Crystal, Symmetry, Case, Functional, Remark, Result
tetragonal Ag1 Nb2, "I4/mmm, tetragonal", -, BEEF-vdW, doubtful, average band velocity magnitude at EF 4.882 10⁵ m/s
C54-titanium disilicide, -, +1.2% uniaxial strain along [001], r2SCAN, -, EPC constant λ 0.301; electronic mean free path ℓ at 300 K 11.59 nm